Crystal & Symmetry & System & Theory & Remark & Result \\
\hline
silicon (Si) & - & substitutional C paired with interstitial N ($\mathrm{C_{Si}}$–$\mathrm{N_{i}}$), ground-state configuration in each charge state & DD-r2SCAN & - & ε(+1/0) − E$_{v}$ 0.34 eV; ∂(ε(+1/0) − E$_{VBM}$)/∂P -13 meV/GPa; pressure derivative of the (+1/0) level depth below the conduction-band minimum -4 meV/GPa \\
4H-silicon carbide & P6$_{3}$mc, hexagonal & interstitial Al ($\mathrm{Al_{i}}$) & r2SCAN with HSE06 band edges & a lower state may be missing; an unsure finite-size correction; the host's gap may be too narrow & ε(+3/+1) − E$_{v}$ 2.37 eV; E$_{c}$ − ε(+3/+1) 0.77 eV \\
monoclinic hafnium oxide & - & S dopant on an O site ($\mathrm{S_{O}}$), substitutional on Wyckoff letter e (multiplicity 4), CN(Hf) = 3, CN(O) = 1, overall mean neighbour distance 2.19 Å & r2SCAN with HSE06 band edges & the host's gap may be too narrow; the carriers probably lie mostly on the host's atoms & ε(+2/0) − E$_{v}$ 1.93 eV; E$_{c}$ − ε(+2/0) 3.76 eV \\